DFT results

HSE06 predicts that a thin film exposing the (311) face of purple gold (approximately 13 Å thick, with Sn on the outermost Al sites) has a density of states N(E) averaged over approximately E$_F$ ± 0.2 eV of 0.322 states/eV per atom.